DFT results

Within r2SCAN+rVV10, SnS₂(0001) (P3̄m1) on SrO(100) (Fm3̄m) is found to have a work of separation of 0.395 J/m², a shortest distance across of 3.24 Å and an interface dipole of 1.15 eV.
Within r2SCAN+rVV10, CoSi₂(111) (Fm3̄m) on CaO(100) (Fm3̄m) (remark: this method failed a lab check: work of separation) is found to have a work of separation of 1.15 J/m².
CaBr₂(010) (Pnnm) on YScO₃(100) (Pnma) was studied in r2SCAN+rVV10, where its work of separation equals 0.947 J/m², its shortest distance across equals 2.26 Å and its interface dipole equals 1.37 eV.
Within r2SCAN+rVV10, Ti₅Si₃(0001) (P6₃/mcm) on Al₂TiO₅(011) (Cmcm) (remark: this method failed a lab check: work of separation) is found to have a work of separation of 1.35 J/m².